Formula, Space group, System, Method, Remark, Work function [eV]
3R-MoSSe, R3m, "sheet, 4 layers", revTPSS, doubtful, 5.77